* rhombohedral Ta₂Co₃Au₂ (0001) in #166, 19.9 Å film: hybrid DFT (HSE06) (remark: doubtful: the cells may be in different spin or electronic states, so their differences needn't come from the stated change) work function φ 5.15 eV
* tetragonal MnSi₂ (001) in #139, 11.0 Å film: BLYP+SOC work function φ 4.20 eV
* Y2Cu6Al in P-3m1, (11-20) surface, 10.7 Å film: DFT (r2SCAN) work function φ 4.21 eV
* Ru₂IrO₆, slab cut parallel to the (0001) plane, about 8 Å thick ({111} on the underlying cubic axes), with Se for the outermost O: PBEsol+SOC work function φ 5.16 eV